Computed values

| crystal | space group | method | cell volume per atom [Å³ per atom] |
|---|---|---|---|
| Ba2NbSnO6 | P4/mmm | MACE-MPA-0 (machine-learned potential) | 14.8 |